Crystal & Symmetry & System & Theory & Remark & Substitution energy [eV] \\
\hline
Al5 Ni4 Ti1 & P4/mmm & cobalt-for-nickel substitution (site 2 of 2), substitution level 1/16 & r2SCAN+rVV10 & - & 0.4 \\
As1 Mg2 P3 Si2 & C2 & tellurium-for-arsenic substitution, substitution level 1/8 & DFT (PBEsol) & - & 0.9 \\
B2 Ni1 W2 & Immm & aluminum-for-boron substitution, substitution level 1/14 & PET-MAD-S 1.6 (machine-learned potential) & - & 2.3 \\
Sr3Ga3Ge2TaO14 & P321 & Fe substituting for Ge, 1 in 4 & hybrid DFT (HSE06) & - & 2.3 \\
C5 Ta2 Ti3 & R$\bar{3}$m & nitrogen-for-carbon substitution (next to 6 Ti), substitution level 1/20 & hybrid DFT (HSE06) & - & -1.8 \\
Mo3 Nb2 Ta1 & Cmmm & hafnium-for-molybdenum substitution (next to 4 Mo and 4 Nb), substitution level 1/12 & DFT (PBEsol) & - & 0.4 \\
InBi & P4/nmm & Mg substituting for In, 1 in 16 & DFT (PBEsol) & doubtful & -0.2 \\
I2 La2 Pb1 & P$\bar{3}$m1 & yttrium-for-lanthanum substitution, substitution level 1/14 & vdW-DF-cx & doubtful: it includes the strain energy of another functional's geometry & 0.2 \\
Cu1 Mg3 Si2 Y3 & P$\bar{6}$2m & lanthanum-for-yttrium substitution, substitution level 1/9 & hybrid DFT (HSE06) & - & 0.3 \\
Cu2 Se2 Si1 Te2 Zn1 & C2 & germanium-for-silicon substitution, substitution level 1/4 & DFT (r2SCAN) & - & 0.2 \\
Ag1 Ni4 Zr1 & F$\bar{4}$3m & copper-for-silver substitution, substitution level 1/4 & DFT (r2SCAN) & - & -0.1 \\
Cs1 Sb1 Sn1 & P3m1 & tellurium-for-antimony substitution, substitution level 1/9 & DFT (PBEsol) & doubtful & -0.1 \\
L12 TiAl3 & Pm-3m & Pb substituting for Al, 1 in 24 & DFT (r2SCAN) & doubtful & 2.2 \\
Ba1 Cu2 O4 & I4$_{1}$/a & sulfur-for-oxygen substitution, substitution level 1/16 & DFT (r2SCAN) & - & 2.0 \\
Gd1 O4 V1 & I4$_{1}$/amd & hydrogen-for-oxygen substitution, substitution level 1/24 & hybrid DFT (HSE06) & doubtful: it includes the strain energy of another functional's geometry & 4.3 \\
Zr3S5Se & P1 & I substituting for Se, 1 in 4 & HSE06+D3(BJ) & doubtful: it includes the strain energy of another functional's geometry & 0.3 \\
rock-salt NbC & Fm-3m & Mn substituting for Nb, 1 in 16 & SevenNet-l3i5 (machine-learned potential) & - & 2.4 \\
MgHgZn2Te4 & I-4 & Li substituting for Zn (site 1 of 2), 1 in 8 & PET-OMat-S+D3(BJ) (machine-learned potential) & - & -0.6 \\
Co3 Cr1 Ta2 & R$\bar{3}$m & iron-for-cobalt substitution, substitution level 1/12 & hybrid DFT (HSE06) & - & 0.7 \\
Co4 Fe1 Zr1 & F$\bar{4}$3m & zinc-for-iron substitution, substitution level 1/4 & DFT (PBEsol) & - & -0.3 \\
Ga1 S1 & R$\bar{3}$m & cadmium-for-gallium substitution, substitution level 1/14 & r2SCAN+D3(BJ) & - & 1.3 \\
Zr2Si & I4/mcm & Ir substituting for Zr, 1 in 16 & hybrid DFT (HSE06) & doubtful: it includes the strain energy of another functional's geometry & 0.8 \\
Mg4RhAg & P4/mmm & Cu substituting for Ag, 1 in 4 & MS-PBEl & doubtful: it includes the strain energy of another functional's geometry & 0.4 \\
Ca6 Se8 Y1 & I4/mmm & hafnium-for-calcium substitution, substitution level 1/12 & MACE-MPA-0 (machine-learned potential) & - & 0.5 \\
Au1 Cu4 La2 Si3 & C222 & indium-for-silicon substitution (4-fold site), substitution level 1/9 & DFT (PBEsol) & - & 0.2 \\
A15 Nb$_{3}$Au & - & rhodium-for-gold substitution, substitution level 1/8 & r2SCAN+SOC & - & -0.7 \\
rhombohedral MoB$_{2}$ & - & sodium-for-molybdenum substitution, substitution level 1/8 & DFT (PBEsol) & - & 3.8 \\
Ca4 Hf4 O11 & Pm & yttrium-for-hafnium substitution (6-fold site), substitution level 1/8 & SevenNet-0 (machine-learned potential) & - & -0.6 \\
Hf2Ta3Nb3C8 & C2/m & Zr substituting for Hf, 1 in 4 & r2SCAN+rVV10 & doubtful: it includes the strain energy of another functional's geometry & 0.2 \\
As1 Pd5 Sc1 & P4/mmm & gallium-for-arsenic substitution, substitution level 1/4 & hybrid DFT (HSE06) & - & -0.4 \\
Al3 Ga2 Sn1 Sr5 & P$\bar{6}$m2 & lead-for-gallium substitution, substitution level 1/6 & DFT (r2SCAN) & - & 0.0 \\
In2 Pd1 Pt1 Ti2 & P$\bar{6}$m2 & zinc-for-indium substitution (next to 3 Pd, 2 Pt and 6 Ti), substitution level 1/12 & N12 & doubtful: it includes the strain energy of another functional's geometry & 0.0 \\